Computed values

| Crystal | Symmetry | Functional | Result |
|---|---|---|---|
| UBrClF | R3m | r²SCAN+rVV10 | U–F nearest-neighbor distance 2.40 Å; Cl–F nearest-neighbor distance 2.95 Å; U–Br nearest-neighbor distance 3.10 Å |
| SrSn3Se4 | Pm, monoclinic | r²SCAN+rVV10 | single-crystal elastic constant C46 0.1 GPa |
| ScTiB4 | Immm, orthorhombic | r²SCAN | Sc 3d orbital occupancy per atom 1.9; mean energy of the filled scandium 3d states measured from the Fermi level -2.91 eV; Ti 3d orbital occupancy per atom 2.8; mean energy of the filled titanium 3d states measured from the Fermi level -2.29 eV; B 2p orbital occupancy per atom 2.6; mean energy of the filled boron 2p states measured from the Fermi level -4.07 eV |
| Cu3Ga2 | C2/m | r²SCAN | Re εr at 633 nm wavelength -16; ε″(633 nm) 17 |